Calculated properties

Within PBE0-D3(BJ)//ωB97X-D3(BJ), the gas-phase dissociation GaCl2(NHtBu) → GaCl2 + NHtBu (remark: not checked against measurements) is found to have a bond strength (BDE, 0 K) of 3.31 eV.
the splitting of a free WHCl5 molecule into neutral WCl5 and H fragments was studied in ωB97M-V//ωB97X-D3(BJ) (remark: not checked against measurements), where its bond strength (BDE, 0 K) equals 1.24 eV.
Within ωB97M-V//ωB97X-D3(BJ), the splitting of a free SiHClBrI molecule into neutral SiClBrI and H fragments (remark: not checked against measurements) is found to have a bond strength (BDE, 0 K) of 3.73 eV.
the gas-phase dissociation Si(iPr)F3 → SiF3 + iPr was studied in r2SCAN-D4//ωB97X-D3(BJ) (remark: not checked against measurements), where its bond strength (BDE, 0 K) equals 3.64 eV.